Calculated properties

* PrZn₅ [P6/mmm]: r2SCAN maximum phonon energy 30 meV
* K2S2 [P-62m]: HSE06 ion-clamped dielectric constant 2.94, real part of the refractive index 1.71, birefringence Δn 0.219, optical reflectivity at photon energies below Eg 0.069, αel 11.2 Å³ per formula unit
* Gd₂Zn(SO₄)₂(TeO₃)₂ [P-1]: r2SCAN and HSE06 static relative permittivity 9
* Ba2V2OSe2F2 [I4/mmm]: HSE06 ion-clamped dielectric constant 4.71, real part of the refractive index 2.17, birefringence Δn 0.260, optical reflectivity at photon energies below Eg 0.136, αel 22.7 Å³ per formula unit